formula	theory	remark	log10 k_des (s⁻¹) at 200 °C	log10 k_des (s⁻¹) at 300 °C	log10 k_des (s⁻¹) at 400 °C
AlCp adsorbed on Al/Cu-terminated η2-CuAl(001) (axes b < c < a)	detailed balance with unit sticking on RPBE//rev-vdW-DF2	the same calculation in rev-vdW-DF2 missed its lab check on binding energies	7.7	9.0	9.9